DFT results

InGaZnO4 quenched into the amorphous state at 3 K ps⁻¹, O atom (bonded to 1 In, 1 Ga and 1 Zn; 2.45 Å from the defect) at interstitial H (charge -1; as H on metal; nearest metals Ga at 1.6 Å, Zn at 1.8 Å, Zn at 2.5 Å, Ga at 2.6 Å and Zn at 2.7 Å) by HSE06 on r2SCAN geometries (remark: such values missed their lab check; a learned potential made the glass; usually not the lowest form at this charge) → ¹⁷O C_Q 5.81 MHz